{"compound": "Ta2NbN3", "space_group": "P-6, #174", "system": "(0001) plane strained biaxially by -1.5%", "method": "PET-OMat-S (machine-learned potential)", "ΔE vs. the undeformed cell [meV/atom]": 10.79, "mean biaxial stress (tension positive) [GPa]": -10.02}
{"compound": "CoPtNi", "space_group": "P3m1, #156", "system": "(11-20) plane strained biaxially by -1.5%", "method": "EAM (force field)", "ΔE vs. the undeformed cell [meV/atom]": 4.690, "mean biaxial stress (tension positive) [GPa]": -4.119}
{"compound": "Ti4Ru6Bi2SbAs", "space_group": "Cm, #8", "system": "(001) plane strained biaxially by -1%", "method": "PET-MAD-S 1.6 (machine-learned potential)", "ΔE vs. the undeformed cell [meV/atom]": 3.182, "mean biaxial stress (tension positive) [GPa]": -3.033}
{"compound": "Zr6CrSb2", "space_group": "P-62m, #189", "system": "-1.5% uniaxial deformation along [1-100]", "method": "PET-OMat-S (machine-learned potential)", "ΔE vs. the undeformed cell [meV/atom]": 1.547, "stress along the uniaxial loading direction (positive for tension) [GPa]": -1.622}
{"compound": "y-yttrium disilicate", "system": "(001) plane strained biaxially by +2%", "method": "PET-OMat-S+D3(BJ) (machine-learned potential)", "ΔE vs. the undeformed cell [meV/atom]": 6.991, "mean biaxial stress (tension positive) [GPa]": 4.230}
{"compound": "Pb3CdTe4", "space_group": "R-3m", "system": "+2.4% biaxial strain in the (0001) plane", "method": "PET-MAD-S 1.6 (machine-learned potential)", "ΔE vs. the undeformed cell [meV/atom]": 6.521, "mean biaxial stress (tension positive) [GPa]": 1.286}
{"compound": "BaScRhO6", "space_group": "P-31c, #163", "system": "(0001) plane strained biaxially by -2%", "method": "DFT-PBEsol", "remark": "doubtful", "ΔE vs. the undeformed cell [meV/atom]": 8.157, "mean biaxial stress (tension positive) [GPa]": -2.869}
{"compound": "Ba3In2O6", "space_group": "I4/mmm, #139", "system": "-1.5% uniaxial deformation along [100]", "method": "PET-OMAD-S (machine-learned potential)", "ΔE vs. the undeformed cell [meV/atom]": 0.788, "stress along the uniaxial loading direction (positive for tension) [GPa]": -0.941}
{"compound": "CaPdP", "space_group": "P63/mmc, #194", "system": "under biaxial strain of +2% in the (10-10) plane, other dimensions fixed", "method": "PET-OMat-S (machine-learned potential)", "ΔE vs. the undeformed cell [meV/atom]": 7.486, "mean biaxial stress (tension positive) [GPa]": 2.825}
{"compound": "HfTi3CrC5", "space_group": "R3m", "system": "-0.75% biaxial strain in the (0001) plane", "method": "PET-OMat-S (machine-learned potential)", "ΔE vs. the undeformed cell [meV/atom]": 1.851, "mean biaxial stress (tension positive) [GPa]": -3.873}
{"compound": "Nb6Cr", "space_group": "C2/m, #12", "system": "(010) plane strained biaxially by +3%", "method": "GFN1-xTB (tight binding)", "ΔE vs. the undeformed cell [meV/atom]": 13.41, "mean biaxial stress (tension positive) [GPa]": 3.613}
{"compound": "Hf4TeSe3", "space_group": "C2, #5", "system": "under biaxial strain of +1.6% in the (010) plane, other dimensions fixed", "method": "DFT-r2SCAN", "ΔE vs. the undeformed cell [meV/atom]": 9.929, "mean biaxial stress (tension positive) [GPa]": 4.717}
{"compound": "Pt2Pd5", "space_group": "C2/m, #12", "system": "(001) plane strained biaxially by -1%", "method": "SevenNet-l3i5 (machine-learned potential)", "ΔE vs. the undeformed cell [meV/atom]": 2.150, "mean biaxial stress (tension positive) [GPa]": -2.265}
{"compound": "In3GaTeSe2S", "space_group": "P2/m, #10", "system": "shear strain of +2.25% between the [100] and [010] directions", "method": "rev-vdW-DF2", "ΔE vs. the undeformed cell [meV/atom]": 0.988, "shear stress σ_s [GPa]": 0.482}
{"compound": "Fe3Sn", "space_group": "P63/mmc, #194", "system": "under biaxial strain of +1% in the (10-10) plane, other dimensions fixed", "method": "DFT-HSE06", "remark": "doubtful", "ΔE vs. the undeformed cell [meV/atom]": 2.454, "mean biaxial stress (tension positive) [GPa]": 2.621}
{"compound": "MgAgAlSe3", "space_group": "Cm, #8", "system": "-3% strain along [010], no Poisson relaxation", "method": "PET-OMat-S (machine-learned potential)", "ΔE vs. the undeformed cell [meV/atom]": 5.472, "stress along the uniaxial loading direction (positive for tension) [GPa]": -2.311}